crystal; system; method; remark; principal ¹¹⁹Sn hyperfine value (smallest in size) [MHz]; principal ¹¹⁹Sn hyperfine value (middle in size) [MHz]; principal ¹¹⁹Sn hyperfine value (largest in size) [MHz]
rutile SnO₂; Fe substitutional on Sn, charge +1, spin 3/2, about D2h symmetry, nucleus: Sn with 6 O at 2.05 to 2.15 Å, 3.72 Å from the atom with the most spin, mean of 4 alike; HSE; "the ground state is unsure; the isotropic part lacks core polarization"; -30.5; -30.9; -33.1